r²SCAN run on ZrAu₄Zn₃ intermetallic (P4/mmm, no. 123) finished: volume = 16.8 Å³ per atom
r²SCAN run on CdSnGeZnO₄ (Pm, no. 6) (remark: doubtful: the cell and its end members may not have kept one structure) finished: energy of mixing from CdSn2ZnO4 and CdGe2ZnO4 in the Pm structure = 35.26 meV/atom